Calculated properties

r2SCAN+rVV10 predicts that the reaction O-H* + Si(NMe2)4 → O-Si(NMe2)3* + HNMe2 (first ligand exchange) on α-Al$_2$O$_3$(0001) bearing 15.3 bridging OH per nm² (hydroxylated) (1.37 nm² cell) has a Hirshfeld net atomic charge of the reacting hydrogen in the activated complex of 0.09 e, a Hirshfeld net atomic charge of the reacting silicon in the activated complex of 0.53 e, a Hirshfeld net atomic charge of the reacting nitrogen in the activated complex of -0.05 e, a vacuum-referenced highest occupied level of the reacted slab once any volatile product has desorbed of -4.61 eV and an E$_{LUMO}$ − E$_{vac}$ of the slab after reaction, with any gaseous byproduct removed of -0.64 eV.